At the HSE06 (relaxed in HSE06) level, interstitial O in non-crystalline Ga$_{2}$O$_{3}$ (where at net charge 0 the defect is a peroxide dumbbell, its two O ends bound to Ga at 1.88/2.15 Å and 1.98/2.08 Å respectively) (remark: a learned potential made the glass; not checked against measurements, and a related check on crystals missed; one site in one model) shows a (0/1-) defect level below the bottom of the conduction band of 1.54 eV, a (1-/2-) defect level below the bottom of the conduction band of 2.02 eV, a (0/2-) defect level above the top of the valence band of 1.72 eV, a (0/1-) defect level above the top of the valence band of 1.97 eV and a (1-/2-) defect level above the top of the valence band of 1.48 eV.

At the DFT-HSE06 level, substitutional N on the O site in amorphous Ga-Zn-O (Ga:Zn = 1:2) (O site with Ga–O = 1.85 Å and Zn–O = 1.97, 2.02, 2.12 Å before defect formation) (remark: a learned potential made the glass; not checked against measurements, and a related check on crystals missed; a single hole may be bound too weakly; one site in one model) shows a (1+/0) defect level below the bottom of the conduction band of 1.60 eV, a (0/1-) defect level below the bottom of the conduction band of 0.74 eV, a (1+/0) defect level above the top of the valence band of 1.17 eV and a (0/1-) defect level above the top of the valence band of 2.03 eV.

At the DFT-r2SCAN level, N on O's site in amorphous InGaZnO4 (at an O site originally bonded to Ga at 1.89 Å, Zn at 1.95 Å, In at 2.12 Å) (remark: a learned potential made the glass; not checked against measurements, and a related check on crystals missed; a single hole may be bound too weakly; one site in one model) shows a (0/1-) defect level below the bottom of the conduction band of 0.58 eV and a (0/1-) defect level above the top of the valence band of 0.71 eV.

At the DFT-HSE06 level, one N atom replacing one O atom in amorphous In-Ga-Zn oxide (In:Ga:Zn atomic ratio 2:1:1) (at the oxygen site bound to gallium at 1.83 and 1.84 Å and to zinc at 2.03 Å before defect formation) (remark: a learned potential made the glass; not checked against measurements, and a related check on crystals missed; the RPA puts such levels lower in energy; one site in one model) shows a (1+/1-) defect level below the bottom of the conduction band of 0.77 eV.

At the DFT-r2SCAN level, one Cl atom replacing one O atom in amorphous In-Ga-Zn oxide (In:Ga:Zn atomic ratio 2:1:2) (oxygen site, original nearest neighbors: Ga 1.80 Å, Zn 1.96 Å, In 2.10 Å) (remark: a learned potential made the glass; not checked against measurements; one site in one model; in a larger cell the conduction band may take its electrons) shows a (1+/1-) defect level below the bottom of the conduction band of -2.13 eV.

At the HSE06 (relaxed in HSE06) level, F on O's site in amorphous In-Zn oxide (In:Zn = 1:3) (at an O site originally bonded to Zn at 1.96 Å, Zn at 1.96 Å, Zn at 1.99 Å, In at 2.18 Å) (remark: a learned potential made the glass; not checked against measurements; one site in one model; may include the glass's own relaxation) shows a (1+/1-) defect level below the bottom of the conduction band of -1.53 eV.

At the rev-vdW-DF2 level, substitutional Cd on the B site (Cd_B) in freestanding monolayer h-BN (remark: the electrons may not be bound; the conduction band edge is a weakly bound state; such values missed their lab check) shows a (1-/2-) defect level below the bottom of the conduction band of -1.40 eV.

According to DD-PBE0, O interstitial in amorphous In-Ga-Zn-O (In:Ga:Zn = 1:3:2) (at a site where it rests at charge 0 as a peroxide ion, with O bonded to Ga at 1.88 Å, Zn at 2.08 Å, and O bonded to Ga at 1.84 Å) (remark: a learned potential made the glass; not checked against measurements, and a related check on crystals missed; a single hole may be bound too weakly; one site in one model) has a (0/1-) defect level below the bottom of the conduction band of 1.58 eV, a (1-/2-) defect level below the bottom of the conduction band of 2.01 eV, a (0/1-) defect level above the top of the valence band of 2.39 eV and a (1-/2-) defect level above the top of the valence band of 1.97 eV.

At the DD-PBE0 level, one Cl atom replacing one O atom in amorphous In-Ga-Zn oxide (In:Ga:Zn atomic ratio 1:3:6) (O site with initial bond lengths O–In = 2.12, 2.29, 2.41 Å and O–Zn = 2.15 Å) (remark: a learned potential made the glass; not checked against measurements; one site in one model; includes a lasting rearrangement of the glass) shows a (1+/1-) defect level below the bottom of the conduction band of 0.59 eV.

At the DFT-HSE06 level, O at an interstitial site in amorphous In-Ga oxide (In:Ga = 1:5 at. ratio) (where at net charge 0 the defect is a peroxide dumbbell, its two O ends bound to Ga at 1.91/2.04 Å and 2.08/2.21 Å respectively) (remark: a learned potential made the glass; not checked against measurements, and a related check on crystals missed; a single hole may be bound too weakly; one site in one model; includes a lasting rearrangement of the glass) shows a (0/1-) defect level below the bottom of the conduction band of 0.86 eV, a (1-/2-) defect level below the bottom of the conduction band of 1.56 eV, a (0/1-) defect level above the top of the valence band of 2.36 eV and a (1-/2-) defect level above the top of the valence band of 1.65 eV.

At the DD-PBE0 level, substitutional N on the O site in amorphous In-Ga-O (In:Ga = 2:1) (O site originally coordinated by two Ga at 1.87 and 1.89 Å and two In at 2.41 and 2.47 Å) (remark: a learned potential made the glass; not checked against measurements, and a related check on crystals missed; one site in one model) shows a (1+/1-) defect level below the bottom of the conduction band of 1.64 eV and a (1+/1-) defect level above the top of the valence band of 1.53 eV.

At the DFT-HSE06 level, an O vacancy in amorphous In-Ga-Zn oxide (In:Ga:Zn = 2:1:3) (162-atom sample no. 1) (remark: a learned potential made the glass; not checked against measurements; the RPA puts such levels lower in energy) shows an E$_{c}$ − E(+2/0), lowest-energy site for each charge state of -0.65 eV.

At the HSE06 (relaxed in HSE06) level, substitutional N on the O site in amorphous In-Ga-O (In:Ga = 1:2) (O site with Ga–O = 1.82 Å and In–O = 2.10, 2.21 Å before defect formation) (remark: a learned potential made the glass; not checked against measurements, and a related check on crystals missed; the RPA puts such levels lower in energy; one site in one model) shows a (1+/1-) defect level below the bottom of the conduction band of 1.24 eV.

At the DD-PBE0 level, substitutional N on the O site in amorphous In-Zn-O (In:Zn = 5:1) (O site with Zn–O = 1.93 Å and In–O = 2.10, 2.14 Å before defect formation) (remark: a learned potential made the glass; not checked against measurements, and a related check on crystals missed; a single hole may be bound too weakly; one site in one model) shows a (1+/0) defect level below the bottom of the conduction band of 0.01 eV, a (0/1-) defect level below the bottom of the conduction band of 0.22 eV, a (1+/0) defect level above the top of the valence band of 2.53 eV and a (0/1-) defect level above the top of the valence band of 2.32 eV.

According to DD-PBE0, nitrogen incorporated in place of oxygen in the amorphous In$_{2}$O$_{3}$ network (in place of an O atom that was bonded to four In atoms at 2.12, 2.13, 2.26 and 2.36 Å) (remark: a learned potential made the glass; not checked against measurements, and a related check on crystals missed; a single hole may be bound too weakly; one site in one model) has a (1+/0) defect level below the bottom of the conduction band of 0.59 eV, a (0/1-) defect level below the bottom of the conduction band of 0.92 eV, a (1+/0) defect level above the top of the valence band of 1.90 eV and a (0/1-) defect level above the top of the valence band of 1.58 eV.

According to DFT-r2SCAN, Cl on O's site in amorphous In-Ga-Zn oxide (In:Ga:Zn = 3:1:1) (at an O site originally bonded to Zn at 1.96 Å, Zn at 2.06 Å, In at 2.08 Å, Zn at 2.14 Å) (remark: a learned potential made the glass; not checked against measurements; one site in one model; the ion has left its site, so it's more like an interstitial near a neutral vacancy; in a larger cell the conduction band may take its electrons) has a (1+/1-) defect level below the bottom of the conduction band of -1.04 eV.